amorphous GaZnO_x (Ga/Zn = 5/1), 12 O atoms (those within 4 Å of the defect) at interstitial H (charge -1; as H on metal; nearest metals Ga at 1.5 Å, Ga at 2.7 Å, Ga at 2.8 Å, Ga at 3.2 Å and Zn at 3.4 Å) | r2SCAN meta-GGA (remark: not checked against measurements; a learned potential made the glass; usually not the lowest form at this charge; without the cell's charged background, about 0.2 eV higher per unit of positive charge) | mean initial-state O 1s core-level shift (CLS) in binding energy vs. the same atoms without the defect: 0.03 eV
excess sulfur atom in a-Ta4N5, in one cell, at the highest saddle of the easiest endless path, with nearby atoms N 1.96, Ta 2.40, Ta 2.46, Ta 2.47, Ta 2.76 Å away | r2SCAN meta-GGA (remark: a learned potential made the glass) | imaginary vibrational wavenumber of the sulfur atom in a frozen host matrix, lowest of three modes: 192 cm-1 | S local vibrational mode (LVM) frequency (middle of three, fixed host): 377 cm-1 | ω_max of the three S vibrational modes in the frozen-host approximation: 407 cm-1